| crystal | symmetry | system | measured | functional | remark | computed E$_{gap}$ [eV] |
|---|---|---|---|---|---|---|
| ordered Mg$_{0.5}$Hg$_{0.5}$PbAs$_{1.5}$P$_{0.5}$ | P1 | with the lattice vectors of MgHgSn$_{2}$As$_{3}$P | - | HISS | - | 0.30 |
| AgAuNi10 | C2/m | - | - | DFT-HSE06 | doubtful: the cell isn't fully relaxed | 0.00 |
| MgAgAs-type PtTiGe | - | (110)-plane biaxial strain: +3% | - | N12-SX | - | 1.42 |
| CuPt$_{2}$W | P4/mmm | +1.5% (100) biaxial strain, out-of-plane dimension fixed | - | WC | - | 0.00 |
| Li$_{3}$Cl$_{2}$At | Imm2 | (001)-plane biaxial strain: +2.4% | - | DFT-HSE06 | - | 4.32 |
| CdZnS2 | R3m | - | - | SG4 | - | 1.29 |
| Cu2SiSe3 | Imm2 | - | - | mBEEF | doubtful: so small a gap may close between the k-points | 0.04 |
| HgRbF | P4/nmm | with the lattice vectors of CsHgF | - | DFT-HSE06 | doubtful: it relaxed to a cell whose proportions differ from the given one's by over 8% | 3.14 |
| NiCo$_{3}$ | Pm-3m | - | - | HISS | doubtful: the cell isn't fully relaxed | 0.00 |
| Ga3AlPAs3 | Pmm2 | -1.5% biaxial strain in the (001) plane | - | DFT-HSE06 | - | 1.83 |
| ZrHgCu$_{2}$Se$_{2}$Te$_{2}$ | Fmm2 | (100)-plane biaxial strain: +1% | - | DFT-HSE06 | - | 0.98 |
| Cd4SnTe5 | Imm2 | - | - | DFT-PBEsol | - | 1.04 |
| HfSe3 | P21/m | -0.5% biaxial strain in the (001) plane | unstrained HfSe3 (ZrSe3 type, P21/m): optical gap 1.02 eV (diffuse reflectance spectroscopy) | DFT (LDA) | doubtful: the gap is so narrow that the bands may be crossed or inverted | 0.14 |
| ZrBi$_{2}$SrO$_{6}$ | R3 | at a pressure of 4 GPa | - | DFT-HSE06 | - | 4.16 |
| ordered Sc$_{0.25}$In$_{0.5}$Al$_{0.25}$N | R-3m | (0001)-plane biaxial strain: +2.4% | - | DFT-PBEsol | - | 1.54 |
| Ag5ScF8 | C2/m | - | - | AK13 | - | 2.42 |
| Ni$_{2}$CoPtSi$_{2}$ | P4mm | with the lattice vectors of PtPdNi$_{2}$Si$_{2}$ | - | rev-vdW-DF2+SOC | - | 0.00 |
| W$_{3}$Nb | Immm | at a pressure of 4 GPa | - | HISS | - | 0.00 |
| Bi$_{4}$YLa$_{3}$ | Cmmm | sheared by +6.75% between the [100] and [001] axes | - | DFT-PBEsol | - | 0.00 |
| AlBP$_{2}$ | R3m | at a pressure of 6 GPa | - | DFT-r2SCAN | - | 0.63 |
| AgPdSrBa | Amm2 | +2% (001) biaxial strain, out-of-plane dimension fixed | - | DFT-HSE06 | - | 0.00 |
| Al3P2Sb | Imm2 | - | - | DD-r²SCANH | - | 1.44 |
| SrPb5Te6 | C2/m | +3% biaxial strain in the (010) plane | - | DD-RSH-CAM | - | 1.40 |
| Sn$_{2}$HfSe$_{6}$ | C2/m | - | - | vdW-DF2 | - | 0.00 |